Computed values

PBEsol on r2SCAN geometries run on cubic TiC (space group Fm-3m, No. 225), Ru substituting for Ti (remark: not checked against measurements) finished: Ru impurity formation energy, referenced to bulk Ru and bulk Ti = 3.14 eV
PBEsol on rescaled r2SCAN geometries run on tetragonal TiAl3 (space group I4/mmm, No. 139), interstitial O, preferred site, O chemical potential from O2(g) (remark: not checked against measurements) finished: E_sol (no ZPE) = -2.32 eV, solution energy with zero-point vibrational energy (ZPVE) evaluated at the r2SCAN level = -2.30 eV